Computed values

We ran B2GP-PLYP-D3(BJ)//ωB97X-D3(BJ) on the gas-phase dissociative electron attachment e⁻ + SnCl2(OEt) → SnCl(OEt)⁻ + Cl (remark: not checked against measurements) and found that its thermochemical threshold Eth(0 K) is 0.68 eV.

We ran r2SCAN-D4//ωB97X-D3(BJ) on the gas-phase ion-pair dissociation e⁻ + WF3(OH) → WF2(OH)⁺ + F⁻ + e⁻ (remark: not checked against measurements; a ground state's spin is unsure) and found that its thermochemical threshold Eth(0 K) is 9.86 eV.

We ran ωB97M-V//ωB97X-D3(BJ) on the gas-phase ion-pair process e⁻ + RuCl3(OH) → RuCl3⁺ + OH⁻ + e⁻ (remark: not checked against measurements) and found that its thermochemical threshold Eth(0 K) is 10.58 eV.

When the gas-phase dissociative electron attachment e⁻ + GaMe2(NCO) → GaMe(NCO)⁻ + CH3 is calculated with r2SCAN-D4//ωB97X-D3(BJ) (remark: not checked against measurements), the thermochemical threshold Eth(0 K) is 1.15 eV.

We ran PBE0-D3(BJ)//ωB97X-D3(BJ) on the gas-phase dissociative electron attachment e⁻ + TiF4(NH3) → TiF3(NH3) + F⁻ (remark: not checked against measurements) and found that its thermochemical threshold Eth(0 K) is 2.12 eV.

When the gas-phase ion-pair formation e⁻ + EtPO3H2 → CH3CH2P(O)OH⁺ + OH⁻ + e⁻ (parent molecule: ethylphosphonic acid) is calculated with PBE0-D3(BJ)//ωB97X-D3(BJ) (remark: not checked against measurements), the thermochemical threshold Eth(0 K) is 10.77 eV.

We ran ωB97M-V//ωB97X-D3(BJ) on dissociative ionization of gaseous AlH(NH3) by electron impact to give AlH + NH3⁺ + 2 e⁻ (remark: not checked against measurements) and found that its thermochemical threshold Eth(0 K) is 10.60 eV.

We ran PBE0-D3(BJ)//ωB97X-D3(BJ) on the gas-phase dissociative electron attachment e⁻ + PHMe2 → PHMe⁻ + CH3 (remark: not checked against measurements) and found that its thermochemical threshold Eth(0 K) is 2.24 eV.

We ran ωB97M-V//ωB97X-D3(BJ) on the gas-phase ion-pair dissociation e⁻ + MoH(CO)2 → Mo(CO)2⁺ + H⁻ + e⁻ (remark: not checked against measurements) and found that its thermochemical threshold Eth(0 K) is 8.71 eV.

We ran CCSD(T)//ωB97X-D3(BJ) on the gas-phase ion-pair formation e⁻ + Ru(C2H4) → Ru⁻ + C2H4⁺ + e⁻ (remark: not checked against measurements; an atom's spin-orbit lowering may be too small) and found that its thermochemical threshold Eth(0 K) is 10.89 eV.

When the gas-phase ion-pair formation e⁻ + MoBr2(CO)2 → MoBr2(CO)⁻ + CO⁺ + e⁻ is calculated with PBE0-D3(BJ)//ωB97X-D3(BJ) (remark: not checked against measurements), the thermochemical threshold Eth(0 K) is 13.38 eV.

When the gas-phase dissociative ionization e⁻ + PH2(iPr) → PH2 + iPr⁺ + 2 e⁻ is calculated with r2SCAN-D4//ωB97X-D3(BJ) (remark: not checked against measurements), the thermochemical threshold Eth(0 K) is 9.92 eV.

We ran r2SCAN-D4//ωB97X-D3(BJ) on the gas-phase dissociative ionization e⁻ + SiH2Et → SiH2⁺ + C2H5 + 2 e⁻ (remark: not checked against measurements) and found that its thermochemical threshold Eth(0 K) is 11.59 eV.

When the gas-phase dissociative ionization e⁻ + YCl2I → YClI + Cl⁺ + 2 e⁻ is calculated with CCSD(T)//ωB97X-D3(BJ) (remark: not checked against measurements), the thermochemical threshold Eth(0 K) is 18.23 eV.

We ran CCSD(T)//ωB97X-D3(BJ) on the gas-phase dissociative ionization e⁻ + RuO2F → RuO2 + F⁺ + 2 e⁻ (remark: not checked against measurements; some of this molecule's thresholds have a large triples correction) and found that its thermochemical threshold Eth(0 K) is 21.46 eV.

When the gas-phase ion-pair formation e⁻ + WO(NH2) → WO⁺ + NH2⁻ + e⁻ is calculated with CCSD(T)//ωB97X-D3(BJ) (remark: not checked against measurements), the thermochemical threshold Eth(0 K) is 11.00 eV.

We ran CCSD(T)//ωB97X-D3(BJ) on dissociative electron ionisation of an isolated TaBr5 molecule giving neutral TaBr4, Br⁺ and 2 outgoing electrons (remark: not checked against measurements) and found that its thermochemical threshold Eth(0 K) is 14.46 eV.

We ran ωB97M-V//ωB97X-D3(BJ) on the gas-phase dissociative electron attachment e⁻ + RuOF2 → RuOF⁻ + F (remark: not checked against measurements; a ground state's spin is unsure) and found that its thermochemical threshold Eth(0 K) is 2.20 eV.

We ran PBE0-D3(BJ)//ωB97X-D3(BJ) on the gas-phase dissociative ionization e⁻ + SiMe(NH2)3 → Si(NH2)3 + CH3⁺ + 2 e⁻ (remark: not checked against measurements) and found that its thermochemical threshold Eth(0 K) is 13.84 eV.

When the electron-attachment-induced fragmentation of vapor-phase SnH2Cl into SnHCl⁻ and neutral H is calculated with r2SCAN-D4//ωB97X-D3(BJ) (remark: not checked against measurements), the thermochemical threshold Eth(0 K) is 0.16 eV.

We ran B2GP-PLYP-D3(BJ)//ωB97X-D3(BJ) on the gas-phase dissociative electron attachment e⁻ + Zr(OiPr)2 → Zr(OiPr)⁻ + OiPr (remark: not checked against measurements; a ground state's spin is unsure; spin-contaminated) and found that its thermochemical threshold Eth(0 K) is 4.85 eV.

When dissociative electron ionisation of an isolated YI2(OH) molecule giving neutral YI(OH), I⁺ and 2 outgoing electrons is calculated with B2GP-PLYP-D3(BJ)//ωB97X-D3(BJ) (remark: not checked against measurements; includes a large, rough spin-orbit shift), the thermochemical threshold Eth(0 K) is 14.18 eV.

We ran B2GP-PLYP-D3(BJ)//ωB97X-D3(BJ) on the gas-phase dissociative electron attachment e⁻ + POBr2 → POBr + Br⁻ (remark: not checked against measurements) and found that its thermochemical threshold Eth(0 K) is -2.17 eV.

When the gas-phase ion-pair formation e⁻ + SnCl2(OMe2) → SnCl(OMe2)⁺ + Cl⁻ + e⁻ is calculated with r2SCAN-D4//ωB97X-D3(BJ) (remark: not checked against measurements), the thermochemical threshold Eth(0 K) is 6.68 eV.